When the Sr$_2$Li$_2$CTe(1 0 0) surface (Pmn2$_1$, no. 31) (6.2 Å thick layer) is calculated with PET-OMat-S (machine-learned potential), the E$_{surf}$ is 0.12 J m⁻². We ran PW91 on the FeCo(0 1 0) surface (P2$_1$/m, no. 11) (16.0 Å thick layer) and found that its total magnetic moment per atom is 2.19 μB/atom.